Formula, Symmetry, Theory, Remark, Heat of formation [eV per atom], experimental value
VHfTaC₃, P-3m1, DFT-LDA, doubtful: it includes the strain energy of another functional's geometry, -0.70, -
RuPdAs, F-43m, PET-OMat-S (machine-learned potential), -, -0.19, -
Rb₃LuCl₆, R-3, r2SCAN+D3(BJ)-ATM, -, -2.47, -
ZrTaSn, P4/nmm, optB88-vdW, -, -0.31, -
Ba₂Ag₅YSe₅S, Cm, HSE, doubtful: it includes the strain energy of another functional's geometry, -1.19, -
MgCd₂HgS₂Se₂, Pm, r²SCAN, -, -0.84, -
HfRuBr6, P-31m, rVV10, -, -1.22, -
Na₂SrGeI₆, R3, HSE, doubtful: it includes the strain energy of another functional's geometry, -1.27, -
MgWO₄, I4₁/a, MS1, -, -2.35, MgWO4 (P2/c): formation enthalpy -345.2 kcal/mol (298 K)
Y₃InO, Pm-3m, MS2, doubtful: it includes the strain energy of another functional's geometry, -1.52, -
ScSb2S4Br, C2/m, PET-MAD-S 1.6 (machine-learned potential), -, -1.00, -
TaPt₂Cu, I4/mmm, r²SCAN, -, -0.62, -